DFT results

U2Co2In [P4/mbm, No. 127], La substitutional on U, 1 in 12 by GGA-PBEsol => substitution energy -0.42 eV
Pd6Sn2P [P31m], As substituting for Sn, 1 in 12 by r2SCAN meta-GGA => a-axis length 6.963 angstrom, c-axis lattice parameter 3.428 angstrom, ⟨d⟩ from the doped site to its 9 NNs 2.669 angstrom, volumetric strain based on volume per atom -0.582 %